Simulation summary

GGA-PBEsol run on CaBaF4 in Cmcm finished: electron effective mass m* = 0.63 m₀
r²SCAN run on Al2MgSr in R3m finished: theoretical density = 2.510 g/cc, nearest-neighbor distance averaged over all atoms = 2.906 Å, unit-cell edge length a = 4.531 Å, lattice constant c = 18.52 Å, mean Al-site bond distance (CN = 6) = 2.804 Å
HSE run on Pb5S4Te in R-3m, +2% biaxial strain in (11-20), no Poisson relaxation (remark: without LO-TO splitting) finished: highest phonon wavenumber at q = 0 (without LO–TO splitting) = 222 cm⁻¹
GGA-PBEsol run on SnGaMg4 in P4/mmm finished: lowest ω_opt(Γ) (< 0 if imaginary) = 90.22 cm⁻¹, phonon contribution to the basal-plane electrical resistivity at 300 K = 14.49 micro-ohm cm, phonon-induced electrical resistivity in the c direction at 300 K = 16.58 micro-ohm cm, EPC constant λ = 0.298, average distance an electron travels between collisions at 300 K = 12.97 nm
GGA-PBEsol run on V2SnO6 in C2/c finished: hole effective mass mh* harmonically averaged over directions = 0.372 m₀, shear modulus (VRH average) = 36.26 GPa, modulus of elasticity (Hill average) = 97.47 GPa, Poisson's ratio (Voigt–Reuss–Hill average) = 0.344, polycrystalline longitudinal elastic wave velocity vl = 5.404 km s⁻¹
PET-OMAD-S (machine-learned potential) run on Al2Ag3Ca in Cmmm (remark: without LO-TO splitting) finished: highest phonon wavenumber at q = 0 (without LO–TO splitting) = 382 cm⁻¹
HSE run on PbNbO3 in Pm-3m finished: B0 = 200 GPa
rigid-ion Morse (force field) run on rhombohedral TiBaO3, +2.4% isotropic strain within the (0001) plane (remark: doubtful) finished: total energy per atom referenced to zero strain = 16.32 meV atom⁻¹, direction-averaged in-plane stress σip (positive for tension) = 8.146 GPa
SevenNet-0 (machine-learned potential) run on RhGdH6 in R-3m finished: lowest ω_opt(Γ) (< 0 if imaginary) = -75.10 cm⁻¹
r²SCAN run on rocksalt ZrN in Fm-3m, -1.5% isotropic strain within the (111) plane finished: phonon contribution to the basal-plane electrical resistivity at 300 K = 13.70 micro-ohm cm, phonon-induced electrical resistivity in the c direction at 300 K = 13.91 micro-ohm cm, EPC constant λ = 0.805, average distance an electron travels between collisions at 300 K = 5.136 nm [experiment: unstrained ZrN (Fm-3m): electron–phonon coupling constant = 0.67; unstrained ZrN (cubic (A1), Fm-3m): resistivity = 13.6 μΩ cm; unstrained ZrN (fcc, Fm-3m): resistivity = 21 μΩ cm]
r²SCAN run on Al3BP4 in P-4m2 finished: theoretical density = 2.466 g/cc, nearest-neighbor distance averaged over all atoms = 2.252 Å, unit-cell edge length a = 3.671 Å, lattice constant c = 10.77 Å, mean Al-site bond distance (CN = 4) = 2.332 Å
RS-DDH run on ScCu2GaO4 in P-3m1, +1.5% biaxial strain in the (0001) plane finished: computed bandgap energy = 2.43 eV